Calculated properties

| Formula | System | Functional | Remark | net Ir GPC at 200 °C [atoms/nm²] |
|---|---|---|---|---|
| thermal-mode ALD Ir on Ir(111) (precursor: IrH(PF₃)₄, co-reactant: CH₃CH₂OH) | doses: 10 Pa for 2 s then 100 Pa for 10 s, with 5 s purges | a mean-field microkinetic model on r2SCAN+rVV10//rev-vdW-DF2 (worse than guessing on published processes) | this model missed its lab check; unlimited, CVD-like growth from an endless supply of gas, with solid C favoured; not yet steady | 0.25 |